DFT results

BaSrCd2Sb4 (P4mm), (1,1) superlattice
functional: HSE
cell volume per atom: 31.1 Å^3/atom

Hf2CSe (R3m)
functional: GGA-PBEsol
cell volume per atom: 15.4 Å^3/atom